At the HISS level, nitrogen vacancy (V_N) in the vicinity of the Al<sub>2</sub>SiO<sub>5</sub>/GaN(0001) interface (3.5 Å into the GaN from interface 2, the N face, (000-1), of GaN against Al2SiO5, at a site bonded to 4 Ga) (remark: one site in one model; the same calculation in HSE06 missed its lab check) shows a (+1/-1) charge transition level above the VBM of GaN of 3.82 eV. According to TASK, an O vacancy with added N near the interface of Al2O3 on GaN(0001) (1.1 Å into the amorphous Al2O3 from interface 2, the N face, (000-1), of GaN against Al2O3) (remark: one site in one model; the same calculation in HSE06 missed its lab check) has a (0/-1) charge transition level above the VBM of GaN of 1.35 eV. At the HISS level, a V_N–Cl pair near the SiO<sub>2</sub>/GaN heterointerface on the polar faces (1.3 Å into the GaN from interface 1, the Ga face, (0001), of GaN against SiO2) (remark: one site in one model; the same calculation in HSE06 missed its lab check) shows a (+2/+1) charge transition level above the VBM of GaN of 2.67 eV and a (+1/0) charge transition level above the VBM of GaN of 3.04 eV. At the r2SCAN level, an N vacancy near the interface of HfO2 on GaN(0001) (1.5 Å into the GaN from interface 1, the Ga face, (0001), of GaN against HfO2) (remark: one site in one model; a metastable level in HSE06; the defect moves or rebonds away from this site; includes a wider rearrangement of the stack; the same calculation in HSE06 missed its lab check) shows a (+3/+2) charge transition level above the VBM of GaN of 1.20 eV and a (+2/+1) charge transition level above the VBM of GaN of 0.95 eV. According to r2SCAN, C on Ga's site with added H near the interface of Si3N4 on the polar faces of GaN (5.7 Å into the GaN from interface 1, the Ga face, (0001), of GaN against Si3N4) (remark: one site in one model; a metastable level in HSE06; the passivant doesn't stay bonded at the defect; the same calculation in HSE06 missed its lab check) has a (+2/+1) charge transition level above the VBM of GaN of 1.77 eV and a (+1/0) charge transition level above the VBM of GaN of 1.60 eV. According to HSE06, an N vacancy in the interfacial region of pseudomorphic Al<sub>0.5</sub>Ga<sub>0.5</sub>N on GaN(0001) (4.2 Å into the GaN from interface 1, the Ga face, (0001), of GaN against Al0.5Ga0.5N, at a site bonded to 4 Ga) (remark: one site in one model; this method missed its lab check) has a (+3/+1) charge transition level above the VBM of GaN of 0.47 eV, an energy from the +3/+1 defect transition level up to the GaN CBM of 2.74 eV, a (+3/+1) charge transition level above the VBM of Al<sub>0.5</sub>Ga<sub>0.5</sub>N of 0.90 eV, an energy from the +3/+1 defect transition level up to the Al<sub>0.5</sub>Ga<sub>0.5</sub>N CBM of 3.24 eV, a (+1/0) charge transition level above the VBM of GaN of 3.11 eV and an energy from the +1/0 defect transition level up to the GaN CBM of 0.11 eV.